When cubic ZrFe<sub>5</sub> (space group F-43m, No. 216) is calculated with EAM (force field), the bulk elastic modulus is 204 GPa.
We ran vdW-DF-cx on monoclinic LiYCl<sub>4</sub> (space group C2/m, No. 12) (uniaxial [010] strain of +2%) and found that its ΔE vs. the undeformed cell is 1.458 meV/atom and its uniaxial tensile stress (negative in compression) is 0.950 GPa.